Calculated properties

## single F atom on free-standing single-layer 1H-MoS2 with a monovacancy in the upper S plane, where it lands from below
RPBE-D3(0) on r2SCAN+rVV10 geometries results
total magnetic moment μ_tot (spin contribution): 1 μ_B

## gas-phase reaction TaCl4(OAc) → TaCl4 + OAc
CCSD(T)//PBE0-D3(BJ) results
remark: not checked against measurements; the program warned about an electronic state
bond dissociation enthalpy at 298 K: 426.6 kJ mol⁻¹

## an extra Ag atom in amorphous La2Si2O7, charge +1, mean over cells
DD-PBE0 on r2SCAN geometries results
remark: not checked against measurements; a learned potential made the glass
diffusion barrier for 10 Å of travel starting at the global-minimum site: 1.76 eV

## bixbyite Y2O3, antimony-on-yttrium substitution, charge -3, spin 1/2, on the Y site with 6 O at a mean 2.28 Å, about C2 symmetry, nucleus: O with 3 Y at 2.12 to 2.19 Å, 3.32 Å from the atom with the most spin, mean of 2 alike
DD-PBE0 on HSE06 geometries results
remark: this charge is never the stable one; the sign means little, as η is near 1
¹⁷O CQ: 1.03 MHz

## Ni/Mo(211) (single adatom)
r2SCAN+rVV10 results
remark: the program warned about an electronic state; the slab's magnetism may be an artefact
ΔE for adatom–surface atom exchange: 0.879 eV

## cubic Sc2O3 (space group Ia-3), defect pair of a scandium vacancy and an aluminum-on-scandium substitution, lowest-energy structure on the migration pathway
r2SCAN results
remark: a rival form or path lies close; the pair may not be bound; not checked against measurements
relaxation volume of the defect with charge -3, electron chemical potential at the VBM: 2.2 Å3
relaxation volume in charge state -3 with the Fermi level at the conduction band minimum: -1.7 Å3

## a free-standing (100) film of 6 cation layers cut from polar orthorhombic (Pca21) HfO2, polar axis c, 1×2 cell, bare, doped with 2 In for Hf and 1 O vacancy per 51 Å² cell, dopants in the outermost cation layer
PBEsol on r2SCAN+rVV10 geometries results
remark: not checked against measurements; the doped film is only metastable
solution energy per indium atom from bixbyite In2O3, releasing monoclinic HfO2: 0.135 eV per In
ΔE_vac(doped) − ΔE_vac(undoped) with ΔE_vac taken as dopant-side face minus far face: -0.13 eV

## sinoite (Si2N2O), defect pair of the hydrogen interstitial and an aluminum-on-silicon substitution, lowest-energy configuration for each charge state
HSE06 results
remark: the supercell may bias an open shell's anisotropy; not checked against measurements
hydrostatic strain-induced shift in formation energy for charge state q = +1 at ΔV/V = -1.5%, with EF at the valence band maximum: 24 meV
hydrostatic strain-induced shift in formation energy for charge state q = +1 at ΔV/V = +1.5%, with EF at the valence band maximum: -47 meV
ΔE_form (-2% biaxial strain, (001) plane, q = +1, EF at VBM): -37 meV
formation energy relative to the unstrained crystal at -1% strain under [100] uniaxial stress, charge +1, Fermi energy at the valence band edge: 7 meV
formation energy relative to the unstrained crystal at +1% strain under [100] uniaxial stress, charge +1, Fermi energy at the valence band edge: -18 meV

## indium gallium oxide (amorphous, 1 In per 5 Ga), Ga atom (bonded to 5 O; to 4 O without the defect; 3.76 Å from the defect) at an O vacancy with two H 4.0 and 5.8 Å away (charge +2; as one H on metal and a hydroxyl; the missing O was bonded to 3 Ga; the metals nearest to the vacant site are Ga at 2.1 Å, Ga at 2.2 Å, Ga at 2.6 Å, Ga at 2.8 Å and Ga at 3.0 Å)
HSE06 on r2SCAN geometries results
remark: such values missed their lab check; a learned potential made the glass; includes a lasting rearrangement of the glass
C_Q(⁷¹Ga): 16.6 MHz

## Ni2Al3 (space group P-3m1), Bi on Ni's site
PBEsol on r2SCAN geometries results
remark: not checked against measurements
defect formation energy of dissolved Bi, chemical potentials fixed by bulk Bi and bulk Ni: 4.51 eV

## Zn_Si substitutional defect at the (011) twin boundary of MnP-type NiSi, 3.01 at/nm² of solute
r2SCAN results
remark: the solute's site lies off the boundary plane
shortest Zn–Ni interatomic distance: 2.39 Å
shortest Zn–Si interatomic distance: 2.60 Å
Bader charge of the Zn solute: 0.33 e
additional expansion perpendicular to the boundary plane vs. the clean boundary: -0.01 Å

## 4H-SiC (space group P63mc), defect pair of a boron-on-silicon substitution and an aluminum-on-silicon substitution, 4H polytype, charge 0, on the Si site with 4 C at 1.88 to 1.89 Å and the Si site with 4 C at 1.89 to 1.90 Å, atom: C with 1 B at 1.60 Å, 2 Si at 1.88 Å and 1 Al at 2.05 Å, 1.6 Å from the defect
HSE06 ΔSCF on r2SCAN geometries results
remark: such values missed their lab check
C 1s XPS chemical shift vs. the equivalent site in the defect-free crystal: -0.40 eV
C 1s binding energy minus its site-averaged value in the defect-free lattice: -0.43 eV